Computed values

r2SCAN predicts that YSc2Hf3CN5 [Cm] has a mean distance from N to its 6 nearest neighbours of 2.301 Å and a mean distance from C to its 6 nearest neighbours of 2.294 Å. r2SCAN predicts that Ta3Mo3C5N [P2] has a mean distance from N to its 6 nearest neighbours of 2.227 Å and a mean distance from C to its 6 nearest neighbours of 2.223 Å.